HSE06 ΔSCF on r2SCAN+rVV10 geometries gives a surface As atom (bonded to 2 Ga and As; 1.0 Å above the adsorbate-free surface's top heavy atom) beside reacted SF6 (split into F3S (with no bond to the surface) and 3 × F (on Ga)) on clean GaAs(110) surface (adsorption density 0.74 nm⁻²) (remark: its lab check passed, but had no case like this; its calibration, in a metal, may not carry over; other products may be lower) an As 3d5/2 binding energy (referenced to the vacuum level of the adsorbate-free surface, calibrated to one measured line) of 46.07 eV.